First-principles data

- ZrGeO4 (zirconium germanate) (space group P2_1): r²SCAN average nearest-neighbor distance at the 7-coordinate Ge site 2.098 Å